First-principles data

Sc3Cr3S7 [R3] by r²SCAN → average voltage vs. Li down to 0.05 V 0.77 V, specific capacity for lithium down to 0.05 V 728 mAh/g, volumetric change when discharged against lithium to a 0.05 V cut-off 81 %
LiGaO2 [P4_12_12, No. 92], metal: Li, role: anode by r²SCAN → average voltage vs. Li down to 0.05 V 0.80 V, specific capacity for lithium down to 0.05 V 1233 mAh/g, volumetric change when discharged against lithium to a 0.05 V cut-off 110 %
ScThS3 [Cmcm, No. 63] by r²SCAN+rVV10 → average voltage vs. Li down to 0.05 V 0.36 V, specific capacity for lithium down to 0.05 V 431 mAh/g, volumetric change when discharged against lithium to a 0.05 V cut-off 81 %
Fe2TiO4 [Imma] by r²SCAN+rVV10 → average voltage vs. Li down to 0.05 V 1.09 V, specific capacity for lithium down to 0.05 V 959 mAh/g, volumetric change when discharged against lithium to a 0.05 V cut-off 79 %
patronite VS4 [C2/c] by r²SCAN+D4 → average voltage vs. Li down to 0.05 V 1.86 V, specific capacity for lithium down to 0.05 V 1197 mAh/g, volumetric change when discharged against lithium to a 0.05 V cut-off 84 %
MnTh2S5 [C2/c, No. 15] by r²SCAN+rVV10 → average voltage vs. Li down to 0.05 V 0.65 V, specific capacity for lithium down to 0.05 V 395 mAh/g, volumetric change when discharged against lithium to a 0.05 V cut-off 75 %
LiTiVO4 [P4_122, No. 91], metal: Li, role: anode by r²SCAN → average voltage vs. Li down to 0.05 V 0.56 V, specific capacity for lithium down to 0.05 V 1000 mAh/g, volumetric change when discharged against lithium to a 0.05 V cut-off 65 %
UTiO4 [P2/c] by r²SCAN → average voltage vs. Li down to 0.05 V 0.38 V, specific capacity for lithium down to 0.05 V 587 mAh/g, volumetric change when discharged against lithium to a 0.05 V cut-off 76 %